First-principles data

compound & symmetry & theory & result \\
\hline
Zr$_{3}$MoSi$_{4}$ & Pm & SCAN & DOS within ~0.2 eV of E$_{F}$ 0.481 states/eV per atom \\
Zn$_{2}$C & Fm$\bar{3}$m & PBEsol & density 7.033 g/cm³; average distance from each atom to its closest neighbor 2.220 angstrom; unit-cell parameter a 5.128 angstrom; average of the 4 shortest interatomic distances from the Zn site 2.220 angstrom \\